First-principles data

formula  space group  case  method  result
Ag2SrTe2  C2/c, monoclinic  (0 1 0) slab, 8.8 Å film  PBEsol  conduction band minimum below the vacuum level 2.60 eV
AlGaHgS3Se  P1, triclinic  neutral Ga vacancy (V_Ga), 35-atom cell, from the pure elements  r2SCAN+rVV10  formation energy 4.93 eV